the dissociation of adsorbed CH3CH into adsorbed CH3 and CH on the Si-terminated TaSi2(10-12) surface was studied in rev-vdW-DF2, where its C-C distance in the transition state (breaking bond) equals 2.09 Å, its magnitude of the transition state's imaginary frequency (rigid slab) equals 517 cm-1, its net Bader charge on the adsorbate in the transition state equals -1.25 e and its zero-point correction to the forward barrier equals -0.09 eV.

gaseous TaCl4(OiPr)⁺ (doublet, cation of: tetrachloro(isopropoxo)tantalum) was studied in ωB97X-D3(BJ), where its Hirshfeld charge on the Ta atom equals 0.72 e, its least positive Hirshfeld charge on one Cl atom equals -0.03 e, its most positive Hirshfeld charge on one Cl atom equals 0.08 e, its Hirshfeld charge on the isopropoxo ligand equals 0.18 e, its Hirshfeld spin population on the Ta atom equals 0.01 and its lowest Hirshfeld spin population on one Cl atom equals 0.00.

Within r2SCAN+rVV10, a 6-atom Au cluster on Ru(0001), with a full layer of H in fcc hollows (lowest heaped or upright form) is found to have a shortest Au-Au distance within the cluster of 2.70 Å, a shortest distance to a surface H atom of 1.84 Å, a net Bader charge on the cluster of -0.32 e, a net Hirshfeld spin moment on the cluster of 0.0 μB and an adhesion energy against the free cluster frozen in this shape (positive if bound) of 5.93 eV.

One NH3 molecule in amorphous fluorinated silicon oxide (SiOF) with 7 at.% fluorine (simulation cell Si36F8O68) (passing through a ring of 8 Si and 8 O at one periodic cell's bottleneck, centred 2.28 Å from the nearest atom of the undisturbed structure, closest contact 2.07 Å between H of the gas and O of the glass) was studied in transition-state theory on r2SCAN+rVV10 (remark: not checked against measurements; the glass is a bond-switching model; uncertain by an order of magnitude or more; a real film may be far more permeable), where its log10 of the permeability in mol/(m s Pa) (that cell's, dilute gas, 200 °C) equals -17.1, its log10 of the permeability in mol/(m s Pa) (that cell's, dilute gas, 400 °C) equals -16.4 and its log10 of the permeability in mol/(m s Pa) (that cell's, dilute gas, 900 °C) equals -15.6.

the gas-phase abstraction SiHCl3 + CH3 → SiCl3 + CH4 was studied in ωB97M-V//ωB97X-D3(BJ) (remark: this method missed its lab check on activation energies), where its activation enthalpy at 298 K (from separated reactants, doublet path) equals 23.6 kJ/mol.

Within ωB97M-V/SMD//B3LYP-D4 with no outer waters, aqueous [Ce(H2PO4)(H2O)8]³⁺ (tricapped trigonal prismatic, singlet, ligand bound by 1 phosphoryl O, protonated at phosphoryl O ×2; ligand, in any protonation state: phosphate) is found to have an intrinsic atomic orbital charge on Ce of 1.50 e, an intrinsic atomic orbital charge on the H2PO4 ligand of -0.34 e, a mean intrinsic atomic orbital charge per water ligand of 0.23 e and an intrinsic atomic orbital charge on the most positive H of 0.448 e.

gaseous W(C2Me2)(CO)4⁻ (doublet, anion of: (2-butyne)tetracarbonyltungsten) was studied in ωB97X-D3(BJ), where its zero-point energy equals 3.197 eV.

The Ti interstitial in 4H-silicon carbide [P63mc, No. 186] (4H polytype, charge 0, spin 1, about Cs symmetry, nucleus: C with 4 Si at 1.88 to 1.89 Å, 4.99 Å from the atom with the most spin, mean of 2 alike) was studied in DD-PBE0 on HSE06 geometries (remark: the ground state is unsure), where its isotropic ¹³C hyperfine coupling a equals 7.65 MHz, its axial ¹³C hyperfine coupling b (A∥ = a + 2b) equals 0.33 MHz and its net spin on the atom (in its Voronoi cell) equals 0.007 electrons.